With LDA, we obtain for a neutral arsenic monovacancy (site 1 of 3) in Ga<sub>4</sub>Al<sub>4</sub>PAs<sub>7</sub> (R3, rhombohedral) (32-site supercell, all Δμ = 0 relative to the elemental phases) (remark: doubtful: it includes the strain energy of another functional's geometry) a formation energy of 2.51 eV.
With PBEsol, we obtain for Sc<sub>3</sub>IrGa<sub>5</sub> (P-62m, hexagonal) a formation energy of -0.77 eV/atom.
Calculations on TiPt<sub>3</sub>S<sub>3</sub>Te<sub>5</sub> (Cm, monoclinic) with rev-vdW-DF2 yield a volume of 23.5 Å³/atom.
With r²SCAN, we obtain for LaNiSnSi(001) surface (Cmcm, orthorhombic) (6.5 Å thick) a computed band gap of 0.00 eV.
With HSE06, we obtain for AgTeF<sub>6</sub> (P-31c, trigonal) (remark: doubtful: this method may have relaxed the cell to another structure than the given one) a density of states within about 0.4 eV of the Fermi level of 0.201 states/eV per atom.
Calculations on a tellurium atom occupying a sulfur lattice site in Al<sub>2</sub>SSe<sub>2</sub> (I4<sub>1</sub>md, tetragonal) (1 of 6 replaced) with r²SCAN+rVV10 yield a substitution energy of 1.04 eV.
Calculations on NiCu<sub>5</sub>(11-20) surface (P-3m1, trigonal) (6.3 Å thick) with WC yield a work function of 4.44 eV.
With HSE06, we obtain for a neutral cobalt monovacancy in ScCo<sub>2</sub>C (P6<sub>2</sub>22, hexagonal) (simulation box of 36 atoms) a density of states within about 0.4 eV of the Fermi level of 0.419 states/eV per atom.